Simulation summary

Formula, Space group, System, Functional, Remark, Result
vanadium tantalum oxide (VTaO4), "C2/m, monoclinic", "Vac(O)^0 center (site 2 of 4), supercell size: 36 atoms", r2SCAN+rVV10, -, cell spin magnetic moment 14 Bohr magnetons; maximum spin magnetic moment on a single atom 1.895 Bohr magnetons
intermetallic Au3Cu2Zn3, "P-62m, hexagonal", -, MS1, -, DOS near EF (about ±0.4 eV) 0.294 states/eV per atom
K2Po, Fm-3m, "(111) surface, 19.1 Å film", HSE06, -, specific surface energy 0.13 J/m2
Zr4SnSe5Te5, P3m1, "Sb substituting for Te (site 5 of 5), 1 in 15", LDA, -, DOS near EF (about ±0.4 eV) 0.318 states/eV per atom
thallium rhenium bromide (Tl2ReBr6), "C2/m, monoclinic", "Te(Br) center (site 1 of 2), 1 out of 24", OFR2, not the ground state, cell spin magnetic moment 11 Bohr magnetons; maximum spin magnetic moment on a single atom 2.325 Bohr magnetons
indium manganese vanadium fluoride (InMnVF6), "P312, trigonal", "(11-20)-oriented surface, 5.5 Å thick", r2SCAN, -, net magnetic moment μ 0.78 μB per atom
intermetallic Ni4AgAuSn8, "C2/m, monoclinic", -, r2SCAN, -, DOS near EF (about ±0.4 eV) 0.356 states/eV per atom; ΔH_mix relative to Ni2AuSn4 (R-3m) and Ni2AgSn4 (R-3m) 1.287 meV/atom
Hf3Zr3C4N2, "P-3m1, trigonal", -, r2SCAN, -, a 3.281 Å; lattice constant c 16.08 Å